Computed values

gas-phase ion-pair formation e⁻ + InF3(OMe2) → InF3⁻ + Me2O⁺ + e⁻
functional: ωB97M-V//ωB97X-D3(BJ)
remark: not checked against measurements
thermodynamic threshold energy at 0 K: 8.45 eV

gas-phase dissociative electron attachment e⁻ + MoO2Cl(NEt2) → MoOCl(NEt2)⁻ + O
functional: r²SCAN-D4//ωB97X-D3(BJ)
remark: not checked against measurements
thermodynamic threshold energy at 0 K: 5.67 eV